HSE06 run on triclinic PdMnO₆ (P1) finished: theoretical layer band gap = 1.88 eV
HSE06 run on monoclinic CsH₄I₃ (C2/m) finished: theoretical layer band gap = 3.02 eV
HSE06 run on monoclinic CrICl₂ (C2/m) finished: theoretical layer band gap = 2.89 eV
HSE06 run on rhombohedral PuIBrF (R3m) finished: theoretical layer band gap = 2.65 eV
HSE06 run on trigonal Nb₃SeI₃Br₄ (P3m1) finished: theoretical layer band gap = 1.61 eV
HSE06 run on triclinic C₁₂H₁₂Br₂CdN₂O₂ (P-1) finished: theoretical layer band gap = 3.58 eV
HSE06 run on rhombohedral CrMn₃O₈ (R-3m) finished: theoretical layer band gap = 2.27 eV
r2SCAN+U+rVV10 run on triclinic VLiCl₄ (P-1) finished: theoretical layer band gap = 1.47 eV, theoretical layer least direct gap = 1.48 eV